Calculated properties

According to r2SCAN, the (015) surface of Ni2 Tc1 [Immm, orthorhombic] (spin polarization neglected) has a workfunction of 5.16 eV.
According to r2SCAN, the (312) surface of Au2 Ca5 [C2/c, monoclinic] has a workfunction of 2.85 eV.
According to r2SCAN, the (20-21) surface of LaMn2Ni3 [P6/mmm] has a workfunction of 3.47 eV.
At the r2SCAN level, the (111) surface of Ca2 In1 Pd2 [C2/c, monoclinic] shows a workfunction of 2.74 eV.